{"formula": "Al8Mo3", "sg": "C2/m", "case": "Mo_i, cell with β = 101°", "xc": "RPBE + transition-state theory with r2SCAN vibrations", "remark": "the same calculation in r2SCAN missed its lab check on diffusion in compounds; its lowest form is Mo on Al's site plus Al interstitial; a lower path may exist", "log10 of the defect diffusion coefficient along the a axis in cm²/s at 300 °C": -9.9}
{"formula": "the Si adatom on Si/W-terminated C11b WSi2(110)", "case": "ideal cut", "xc": "RPBE + transition-state theory with r2SCAN vibrations", "remark": "the same calculation in r2SCAN missed its lab check on pure metals' adatoms; this ideal face wouldn't be stable in equilibrium", "log₁₀(D_∥ / cm² s⁻¹) of the defect at 300 °C, parallel to [-110]": -7.5}
{"formula": "single Si vacancy on MoSi2(110) (C11b phase, Mo/Si termination)", "case": "ideal cut", "xc": "PBEsol + transition-state theory with r2SCAN vibrations", "remark": "the same calculation in r2SCAN missed its lab check on pure metals' adatoms; this ideal face wouldn't be stable in equilibrium", "base-10 logarithm of the defect diffusion coefficient (cm²/s) across [-110] at 300 °C": -8.2}